Calculated properties

InSn2I4Cl [I4/mcm]; DFT (r2SCAN); hole mass in the heaviest direction 1.39 mₑ; density-of-states mass of the holes 2.13 mₑ; holes' distance to the next band at their edge 0.40 eV; holes' least distance to the next band, among the states near their edge 0.04 eV; ratio of the heavier carrier's mean mass to the lighter one's 1.82; mean mass of the heavier carrier 1.13 mₑ
MgIn2 [I41/amd]; DFT (r2SCAN); volume 24 Å³ per atom
Na2TiS3 [C2/m]; r2SCAN, of the electrons alone, at long wavelengths; birefringence 0.686; refractive index 2.723
ordered GaSe0.25S0.75 [P3m1]; r2SCAN+rVV10; energy above competing phases 9 meV/atom; cohesive energy 3.75 eV/atom
La2Cu [C2/m]; DFT (PBEsol); logarithmic mean energy of the phonons that couple 6.0 meV; London penetration depth without defects 95 nm; coherence length without defects 35 nm; spread of the superconducting gap over the Fermi surface 24 %; product of λ and the phonons' mean square energy 65 meV²
RhAs2 [Pa-3], wavelength: 800, thickness: 10; PBEsol, from the optical spectrum; plasma energy of the free electrons 3.60 eV
CrPSe3 [C2/m]; r2SCAN+rVV10; density 4.78 g/cm³; energy above competing phases 71 meV/atom; cohesive energy 3.48 eV/atom; states at Fermi level 0.36 per eV per atom
RbBF4 [I41/amd]; DD-r2SCANH with spin-orbit coupling; calculated band gap 14.7 eV
Pb2InSbO6 [R3]; DFT (r2SCAN); energy of formation -1.5 eV per atom
PbLaAgCl6 [P3]; r2SCAN+rVV10; lowest optical vibration 19 cm⁻¹; top vibration frequency 243 cm⁻¹
Cs2LuCuBr6 [Fm-3m]; hybrid DFT (HSE06); calculated band gap 3.7 eV
CaLaO(BO3) [Pmm2]; hybrid DFT (HSE06); calculated band gap 3.0 eV